## orthorhombic AuCu(1 0 0) slab (Pmmn, no. 59), d_slab = 5.6 Å
GGA-PBE results
remark: doubtful: it includes the strain energy of another functional's geometry
E_surf: 1.13 J/m²